Simulation summary

1. ordered Ga<sub>0.25</sub>Al<sub>0.75</sub>As (Amm2): HSE03 calculated lowest direct bandgap 1.766 eV [observed: Ga0.25Al0.75As (alloy, F-43m): smallest direct gap = 2.42 eV (300 K, Schottky barrier photoresponse)]